DFT results

formula, space group, method, result
monoclinic Sc2SiGeO7, Cm, evGW0@r2SCAN, computed band gap 7.94 eV
tetragonal RhAu2Zn4, I4/mmm, r²SCAN, formation energy -0.32 eV/atom